Calculated properties

formula & case & method & remark & d(F_ads–Co_surf), shortest [Å] & net Bader charge of the adsorbed molecule [e] \\
\hline
Co(0001), with a full layer of H in fcc hollows & MoF6 adsorbed, 0.84 nm² cell & r2SCAN+rVV10 & crowded by its periodic images; the adsorbed molecule is an ion & 3.11 & -0.41 \\